Calculated properties

Formula  Space group  System  Functional  Electron band mass [mₑ]
Cl2IKLi2  I-42m  in the unit cell of Li2TlICl2  HSE06  0.41
CdPSSc  R3m  -  SCAN  0.27